Computed values

## molybdenum gallium selenide (Mo4GaSe8) (No. 216), +2.4% biaxial strain in the (110) plane, other dimensions held
MACE-MPA-0 (machine-learned potential) results
energy relative to the unstrained structure: 12.34 meV atom⁻¹
mean biaxial stress (tension positive): 3.675 GPa

## indium gallium sulfide (InGaS3) (No. 148), -1.5% uniaxial strain along [0001]
MACE-MPA-0 (machine-learned potential) results
energy relative to the unstrained structure: 1.471 meV atom⁻¹
uniaxial stress (+ tensile, − compressive): -1.516 GPa

## zirconium chloride (ZrCl4) (No. 13), -2.4% biaxial strain in the (010) plane
PET-MAD-S 1.6+D3(BJ) (machine-learned potential) results
energy relative to the unstrained structure: 3.472 meV atom⁻¹
mean biaxial stress (tension positive): -0.873 GPa

## Sc6InN7 (Immm), +6.75% shear strain between [100] and [001]
DFT-LDA results
energy relative to the unstrained structure: 23.24 meV atom⁻¹
shearing stress (τ): 9.953 GPa

## Ir-Ni compound Ir7Ni (No. 12), +2.4% biaxial strain in the (100) plane
PET-OMat-S (machine-learned potential) results
energy relative to the unstrained structure: 30.73 meV atom⁻¹
mean biaxial stress (tension positive): 13.74 GPa

## La-Ni-Zn compound LaNi2Zn (No. 194), +2.4% biaxial strain in the (0001) plane
MACE-MPA-0 (machine-learned potential) results
energy relative to the unstrained structure: 8.326 meV atom⁻¹
mean biaxial stress (tension positive): 3.172 GPa

## ordered Y5Ge1.5Si1.5 (No. 189), -2.25% uniaxial strain along [0001], other dimensions held
GGA-PBE results
energy relative to the unstrained structure: 5.057 meV atom⁻¹
uniaxial stress (+ tensile, − compressive): -2.860 GPa

## Ga4Al2SbPAs4 (No. 5), -1% biaxial strain in the (001) plane
GFN1-xTB (tight binding) results
energy relative to the unstrained structure: 1.258 meV atom⁻¹
mean biaxial stress (tension positive): -0.866 GPa

## cobalt boride (CoB) (No. 62), -3.6% uniaxial strain along [100], other dimensions held
DFT-LDA results
energy relative to the unstrained structure: 15.79 meV atom⁻¹
uniaxial stress (+ tensile, − compressive): -19.80 GPa

## Zn5Se2Te3 (R3m), -3.6% biaxial strain in the (0001) plane
GGA-PBEsol results
energy relative to the unstrained structure: 25.29 meV atom⁻¹
mean biaxial stress (tension positive): -4.473 GPa

## ordered Mg0.625Cd0.375S (No. 81), -0.5% uniaxial strain along [100]
WC results
energy relative to the unstrained structure: 0.048 meV atom⁻¹
uniaxial stress (+ tensile, − compressive): -0.132 GPa

## B2 AuCd (Pm-3m), +2.4% biaxial strain in the (001) plane, other dimensions held
PET-MAD-S 1.6 (machine-learned potential) results
energy relative to the unstrained structure: 12.70 meV atom⁻¹
mean biaxial stress (tension positive): 4.297 GPa

## Fe6CoPdNi2 (P4mm), +3% uniaxial strain along [100], other dimensions held
GGA-PBEsol results
remark: doubtful
energy relative to the unstrained structure: 7.609 meV atom⁻¹

## PdNi3 (C2/m), +2.4% uniaxial strain along [001], other dimensions held
MACE-MPA-0 (machine-learned potential) results
energy relative to the unstrained structure: 5.301 meV atom⁻¹
uniaxial stress (+ tensile, − compressive): 5.731 GPa

## WCrGe2Si2 (No. 38), -1% biaxial strain in the (100) plane
MACE-MPA-0 (machine-learned potential) results
energy relative to the unstrained structure: 3.971 meV atom⁻¹
mean biaxial stress (tension positive): -4.784 GPa

## Zr4CP4 (I4/mmm), +0.75% biaxial strain in the (001) plane
GGA-PBEsol results
energy relative to the unstrained structure: 1.442 meV atom⁻¹
mean biaxial stress (tension positive): 1.303 GPa

## beta-tridymite SiO2 (No. 194), +1.6% uniaxial strain along [0001], other dimensions held
GGA-PBEsol results
energy relative to the unstrained structure: 3.200 meV atom⁻¹
uniaxial stress (+ tensile, − compressive): 4.026 GPa

## tungsten molybdenum oxide (W2MoO9) (No. 164), +1.6% uniaxial strain along [0001]
r²SCAN results
energy relative to the unstrained structure: 2.077 meV atom⁻¹
uniaxial stress (+ tensile, − compressive): 3.214 GPa

## In4PAs2Sb (No. 160), +1% biaxial strain in the (0001) plane
GGA-PBEsol results
energy relative to the unstrained structure: 1.938 meV atom⁻¹
mean biaxial stress (tension positive): 1.058 GPa

## GeZrO4 (No. 11), +2% uniaxial strain along [010]
GGA-PBE results
energy relative to the unstrained structure: 2.237 meV atom⁻¹
uniaxial stress (+ tensile, − compressive): 3.294 GPa

## manganese oxide (Mn2O3) (No. 206), +1.5% uniaxial strain along [001]
MACE-MPA-0 (machine-learned potential) results
energy relative to the unstrained structure: 0.786 meV atom⁻¹
uniaxial stress (+ tensile, − compressive): 1.733 GPa

## Zn2Cd4SeTe5 (No. 25), +0.8% biaxial strain in the (010) plane
SevenNet-0+D3(BJ) (machine-learned potential) results
energy relative to the unstrained structure: 0.711 meV atom⁻¹
mean biaxial stress (tension positive): 0.458 GPa

## ZrGeSi2O8 (C2), -4.5% biaxial strain in the (100) plane
rigid-ion Morse (force field) results
energy relative to the unstrained structure: 2.376 meV atom⁻¹
mean biaxial stress (tension positive): -0.531 GPa

## Al2NP (No. 156), +1% biaxial strain in the (0001) plane
GGA-PBEsol results
energy relative to the unstrained structure: 2.107 meV atom⁻¹
mean biaxial stress (tension positive): 2.267 GPa